DFT results

Crystal  Symmetry  System  Theory  Remark  Total spin moment m_s of the cell [Bohr magnetons]  Highest spin moment of any atom [Bohr magnetons]
MnCoF4  Cmm2, orthorhombic  chlorine substitutional on fluorine (next to 2 Co and 1 Mn), on 1 of 16 sublattice sites  LDA+U  -  0.000  4.667
SnSi2  P3m1, trigonal  neutral silicon-site vacancy (next to 1 Si and 3 Sn), cell size N_atoms = 24  DFT (PBE)  doubtful  0.235  0.052